Calculations on the band of the rock of CH3 bonded to two Rh (the lower in wavenumber of 2 such; one mode per cell) at the reacting site after the step AlMe3 → AlMe2* + Me* on clean Rh(111) (lateral cell size 1.0 nm²) with DFT-PBEsol (remark: such values missed their lab check in r2SCAN+rVV10; the product may have lower forms) yield a harmonic wavenumber of 622 cm-1.
Calculations on the band of the rock of CH3 bonded to C (mixed with the C-C stretch of CH3 bonded to C; 2 modes per cell) at the reacting site after the step O-H* + Ru(EtCp)(dmpd) → O-Ru(EtCp)* + Hdmpd (dmpd = 2,4-dimethylpentadienyl) on α-cristobalite SiO2(101) with 4.9 single silanols per nm² (1.6 nm² cell) with rev-vdW-DF2 (remark: such values missed their lab check in r2SCAN+rVV10; the product may have lower forms) yield a harmonic wavenumber (intensity-weighted mean) of 1048 cm-1.
Calculations on the fluorine–hydrogen complex (F_O–H_i) in α-quartz GeO2 (charge 0, C1 symmetry, local vibrational mode: the highest of 3, mainly a stretch of Ge-H) with RPBE at r2SCAN's lattice yield a harmonic wavenumber of 2294 cm-1.
With DFT-PBEsol, we obtain for the band of the symmetric N-H stretch of weakly hydrogen-bonded NH2 bonded to Si (5 modes per cell) at the reacting site before the step Ru(dmbd)(CO)3 → Ru(dmbd)(CO)2* + CO (dmbd = 2,3-dimethylbutadiene) on (0001)-oriented β-Si3N4 with 6.0 NH2 and 6.0 NH surface species per nm² (lateral cell size 1.5 nm²) (remark: such values missed their lab check in r2SCAN+rVV10) a harmonic wavenumber (intensity-weighted mean) of 3367 cm-1.
Calculations on the band of the Si-H stretch of SiH bonded to three Si (mixed with the antisymmetric Ge-H stretch of GeH3 bonded to Ge; 2 modes per cell) at the reacting site after the step Ge2H6(g) → GeH3* + GeH3* (at two bonded surface atoms (bare Ge and bare Ge)) on (110)-oriented silicon with hydrogen surface termination outside the reaction site (lateral cell size 1.3 nm²) with r2SCAN+rVV10 (remark: the product may have lower forms) yield a harmonic wavenumber (intensity-weighted mean) of 2167 cm-1, an anharmonic wavenumber (Morse estimate) of 2088 cm-1 and a harmonic wavenumber with D in place of H of 1557 cm-1.
With rev-vdW-DF2, we obtain for the band of the scissor of BH2 bonded to Si (one mode per cell) at the reacting site after the step BH3(g) → BH2* + H* (at the two atoms of one dimer (bare Si and bare Si)) on clean Si0.5Ge0.5(001) (2 × 1) (lateral cell size 2.5 nm²) (remark: the product may have lower forms) a harmonic wavenumber of 1067 cm-1.
Calculations on the band of the wag of NH2 bonded to Al (the lower in wavenumber of 2 such; 2 modes per cell) at the reacting site before the step N-H* + N-Hf(NH2)3* → (N)2Hf(NH2)2* + NH3 (earlier: HfCl4 binds at N-H and loses Cl as HCl, then NH3 replaces the grafted group's Cl with NH2, releasing HCl (three times)) on NH2/H-terminated AlN(10-10) (one NH2 on each surface Al, one H on each surface N) (lateral cell size 0.9 nm²) with r2SCAN+rVV10 yield a harmonic wavenumber (intensity-weighted mean) of 629 cm-1.
With rev-vdW-DF2, we obtain for the band of the In-O stretch of O bonded to In and Mo (one mode per cell) at the reacting site after the step MoO2Cl2 → MoO2Cl* + Cl* on bare InP(110) (lateral cell size 1.5 nm²) (remark: the product may have lower forms) a harmonic wavenumber of 313 cm-1.